* adsorbed PF3 on Rh(111) with preadsorbed Cl at 6.0 atoms/nm², 1.01 nm² cell: rev-vdW-DF2 shortest P–Rh bond length between adsorbate and surface 2.15 Å, F–P bond length in the adsorbate 1.57 Å